r²SCAN+rVV10 predicts that C9H27Ge4 (R-3) has an effective hole mass parallel to the ab plane of 28 m₀ and a c-axis hole mass m_h,c of 16 m₀.

r²SCAN+rVV10 gives C₆H₉FO₄ (P2₁2₁2₁, #19) a c-axis hole mass m_h,c of 8.9 m₀, a hole mass along the a-axis of 9.4 m₀ and a b-axis hole mass m_h,b of 9.4 m₀.

r²SCAN+rVV10 gives K2 Po1 S2 Ti1 (Cmcm, #63) a b-axis hole mass m_h,b of 0.33 m₀, a c-axis hole mass m_h,c of 0.83 m₀ and a hole mass along the a-axis of 4.5 m₀.

r2SCAN gives O3 Te1 (P6₃22, #182) an effective hole mass parallel to the ab plane of 3.9 m₀ and a c-axis hole mass m_h,c of 3.8 m₀.

r2SCAN gives Cu1 H6 O6 Sr2 (P2₁/c, #14) a m_h* (22° from a*) of 13 m₀, a b-axis hole mass m_h,b of 18 m₀ and a hole effective mass along a direction 2° from [10−1] of 31 m₀.

r2SCAN predicts that chalcomenite (CuSeO₃·2H₂O) has a c-axis hole mass m_h,c of 5.8 m₀, a hole mass along the a-axis of 34 m₀ and a b-axis hole mass m_h,b of 43 m₀.

r2SCAN predicts that O2 Sn1 Zn1 (C2/m, #12) has a b-axis hole mass m_h,b of 1.2 m₀, a hole effective mass at 11 degrees from the crystallographic c direction of 8.3 m₀ and a m_h* (11° from a*) of 14 m₀.

r²SCAN+rVV10 gives Na3 Sc3 Se8 U1 (R-3m, #166) an effective hole mass parallel to the ab plane of 3.9 m₀.

r²SCAN+rVV10 predicts that MoO3Cl (P1) has a hole mass along the a-axis of 0.78 m₀ and a b-axis hole mass m_h,b of 1.3 m₀.

r2SCAN gives As3 Ca2 Cu1 Zn2 (P6₃/mmc, #194) an effective hole mass parallel to the ab plane of 0.21 m₀ and a c-axis hole mass m_h,c of 1.5 m₀.

r²SCAN+rVV10 gives Sc3 Se8 Tl3 U1 (R-3m, #166) an effective hole mass parallel to the ab plane of 1.5 m₀ and a c-axis hole mass m_h,c of 0.92 m₀.

r²SCAN+rVV10 predicts that C13H8Cu2N2O5 (C2/c) has a hole effective mass along a direction 10° from [101] of 22 m₀.

r2SCAN predicts that InVSe3 (P21/m) has a b-axis hole mass m_h,b of 1.8 m₀, a hole effective mass along a direction 11° from [101] of 9.7 m₀ and a hole effective mass along a direction 5° from [10−1] of 21 m₀.

r2SCAN gives Co2 Sb2 V1 Y1 (Pmn2₁, #31) a c-axis hole mass m_h,c of 1.7 m₀, a hole mass along the a-axis of 2.6 m₀ and a b-axis hole mass m_h,b of 5.0 m₀.

r2SCAN predicts that O6 W1 Y2 (P4₂/mnm, #136) has an effective hole mass parallel to the ab plane of 2.5 m₀ and a c-axis hole mass m_h,c of 2.3 m₀.

r²SCAN+rVV10 predicts that CsRb2LaBr6 (P21/c) has a m* of holes at 7° from the normal to (001) of 5.4 m₀, a hole effective mass m_h* at 7° from [100] of 17 m₀ and a b-axis hole mass m_h,b of 19 m₀.

r2SCAN gives Cs2 Cu3 F12 Sn1 (P2₁/c, #14) a hole mass along the a-axis of 6.8 m₀.

r²SCAN+rVV10 predicts that Cl5 Os1 Tl1 (P-1, #2) has an effective hole mass m_h parallel to [10−1] of 1.3 m₀, a m_h* (4° from b) of 6.3 m₀ and a hole effective mass along a direction 21° from [1−11] of 18 m₀.

r2SCAN gives Hf2FePdBi2 (I-42d) an effective hole mass parallel to the ab plane of 1.3 m₀ and a c-axis hole mass m_h,c of 3.4 m₀.

r2SCAN predicts that B9 Ca1 N1 (R-3m, #166) has an effective hole mass parallel to the ab plane of 0.41 m₀ and a c-axis hole mass m_h,c of 0.34 m₀.

r2SCAN predicts that Ag1 Au1 S3 (P2₁/c, #14) has a hole effective mass m_h* at 18° from [100] of 1.2 m₀, a m* of holes at 18° from the normal to (001) of 2.7 m₀ and a b-axis hole mass m_h,b of 3.8 m₀.

r²SCAN+rVV10 predicts that Br8 K1 Np1 Pb2 (P2/m, #10) has a hole effective mass along a direction 10° from [101] of 4.6 m₀ and a hole effective mass along a direction 12° from [10−1] of 23 m₀.

r²SCAN+rVV10 predicts that C₁₆H₃₂Cl₂Ga₂N₂O₂ (P-1, #2) has a b-axis hole mass m_h,b of 4.7 m₀ and a m* of holes at 11° from the normal to (001) of 46 m₀.

r²SCAN+U predicts that La1 O3 Ti1 (R-3c, #167) has an effective hole mass parallel to the ab plane of 15 m₀ and a c-axis hole mass m_h,c of 2.6 m₀.